With DFT (r2SCAN), we obtain for BaPd3S4 (Pm-3n) a reflectance dip wavelength of 650 nm and a reflectance at the local minimum of the reflection spectrum of 38 %.
With r2SCAN+rVV10, we obtain for CaInNpCl6 (P-31c) a valence-band effective DOS at 300 K of 1.6e+21 per cm³, an energy separation to the next valence band of the same spin of 0.00 eV and a splitting between the highest spin-up and highest spin-down valence states of 0.95 eV.
With DFT (r2SCAN), we obtain for PrCuSe2 (P21/c) an effective electron mass at 15° to the [101] direction of 0.25 m0, an effective electron mass in the b direction of 0.28 m0 and an effective electron mass at 19° to the [10−1] direction of 1.2 m0.
With hybrid DFT (HSE06), we obtain for Pa(SO4)2F (P-3m1) a calculated E_g of 3.62 eV.
With DFT (r2SCAN), we obtain for V2PtGe (P4/mmm) an Im ε_inter at ħω = 3 eV of 15 and an Im ε_inter at ħω = 5 eV of 13.
Calculations on Mg3ZrIr4 (Im-3m) with DFT (r2SCAN) yield an unscreened Drude ħω_p of 6.00 eV, a lowest volume plasmon energy E_p of 15.27 eV, a solar absorptance of an opaque sample of 39 %, a luminous transmittance T_lum for a 10 nm thin film of 21 % and an interband ε_2 averaged over 800–2500 nm of 27.
Calculations on CaMn4S8 (R-3m) with DFT (r2SCAN) yield a ρλ along the worst axis of 137 ×10⁻¹⁶ Ω m² and a charge-current spin polarization P_j of 11 %.
Calculations on Cu2Ga2Al (Pmmn) with DFT (r2SCAN) yield a Cu–Ga nearest-neighbor distance of 2.47 Å and a Cu–Al nearest-neighbor distance of 2.48 Å.